First-principles data

α-cristobalite SiO2(101) with 4.9 single silanols per nm², reaction O-Hf(C5H5)(NMe2)2* + H2O → O-Hf(NMe2)2(OH)* + CpH (co-reactant's ligand exchange; following O-H* + HfCp(NMe2)3 → O-Hf(C5H5)(NMe2)2* + HNMe2; the grafted Hf is bonded to one O of the surface), 1.63 nm² cell by r2SCAN+rVV10 → ZPE shift of the forward reaction barrier, from the adsorbed state -0.17 eV, zero-point correction to ETS, with the separated reactants as the zero of energy -0.07 eV, zero-point correction to E_ads before reaction 0.11 eV, zero-point energy correction to the reaction energy from the separated reactants to the separated products -0.02 eV
Si(111) surface with its remaining dangling bonds terminated by H, reaction SiH2Cl2(g) → SiH2Cl* + Cl* (dissociative adsorption) at two neighbouring top atoms (bare Si and bare Si), surface cell area 1.15 nm² by r2SCAN+rVV10 → ZPE shift of the forward reaction barrier, from the adsorbed state -0.01 eV, zero-point correction to ETS, with the separated reactants as the zero of energy 0.00 eV, zero-point correction to E_ads before reaction 0.01 eV, ZPE(product) − ZPE(separated reactants) 0.02 eV